Calculated properties

HSE06+D3 gives ordered Sn0.5Ge0.5Se2 in P21/m, no. 11 a computed lowest direct band-gap energy E_dir of 0.992 eV.

rVV10 predicts that Sn2InSbTe5 in P21, no. 4 has a computed lowest direct band-gap energy E_dir of 0.874 eV.

PET-OMAD-S (machine-learned potential) predicts that Nb2MoAl in Ama2, no. 40 has an isotropic shear modulus μ (Hill approximation) of 72.17 GPa, a VRH Young's modulus of 188.9 GPa, a max. Γ phonon freq. (computed cell) of 311.8 1/cm, a ν_H of 0.309, a longitudinal sound speed in the polycrystalline material of 5.751 km s⁻¹ and a polycrystalline transverse sound velocity of 3.025 km s⁻¹.

r2SCAN predicts that a Ga-on-Mg substitution in MgLaNO in Pca21, no. 29 (1-in-8 replacement) has a computed width of the largest electronic gap close to E_F of 1.299 eV and a computed E_LUMO − E_HOMO of 0.000 eV.

PBEsol predicts that Ni2Si in Fm-3m, no. 225 has a DOS near E_F (about ±0.2 eV) of 0.685 states/eV per atom and a mean Fermi speed of 4.385 10⁵ m/s.

r2SCAN predicts that MgRu2Ge2 in I4/mmm has a unit-cell parameter a of 4.211 Å and a cell parameter along the c axis of 9.554 Å.

vdW-DF3-opt2 predicts that a (010)-oriented CaP4 surface in P21/c, no. 14 (film thickness 7.7 Å) has a computed lowest direct band-gap energy E_dir of 0.850 eV.

optB88-vdW predicts that the neutral Rh vacancy (12-fold site) in Y3Rh9Sn3Si2 in P-62m, no. 189 (34-atom cell, chemical potentials of the pure elements) (remark: doubtful: it includes the strain energy of another functional's geometry) has an E_form of 1.80 eV.